When interstitial O near the interface of monoclinic HfO2(001) on amorphous SiO2 (5.1 Å into the monoclinic HfO2 from interface 2, bonded to 3 Hf + 1 O at charge +2, bonded to 3 Hf at charge -2) is calculated with HSE (remark: one site in one model; a metastable level; the defect moves or rebonds away from this site; this method missed its lab check; includes rebonding), the vertical trap level, charge +1 to 0, above the monoclinic HfO2 valence band edge is 2.64 eV, the E_relax after vertical transition (+1 → 0) is 1.83 eV and the configuration coordinate displacement ΔQ for the +1/0 transition is 17.9 amu^½ Å.